Simulation summary

C6H18N2O6S2Zn [C2/c], (110) slab, H termination above C, O (out of HO), H (out of HO), Zn and S, from the bulk band edges by r2SCAN+rVV10 => ionization energy 6.36 eV
ordered Mg0.25Cd0.75Te [Amm2], (010) slab, Cd2Te2 termination above MgCdTe2, from the bulk band edges by HSE06 hybrid DFT => ionization energy 5.92 eV
NiCaP2O7 [P-1], (101) slab, O termination above Ni, from the bulk band edges by HSE06 hybrid DFT => ionization energy 8.74 eV
VO2 [I4/m], (110) slab, O termination above V, from the bulk band edges by r2SCAN+U => ionization energy 6.23 eV
α-GaF3, (11-20) slab, 2 F termination above F, from the bulk band edges by r2SCAN meta-GGA => ionization energy 12.35 eV
ScYO3 [Ibca], (101) slab, ScO2 termination above O, from the bulk band edges by r2SCAN meta-GGA => ionization energy 5.22 eV
Al4GaCuSe8 [P-42m], (101) slab, 2 Se termination above 2 Al, from the bulk band edges by r2SCAN meta-GGA => ionization energy 5.51 eV
Pb2K6O5 [P-1], (203) slab, Pb (out of PbO) termination above a half layer of K12Pb2O8, O (out of PbO) and PbO, from the bulk band edges by HSE06 hybrid DFT => ionization energy 3.77 eV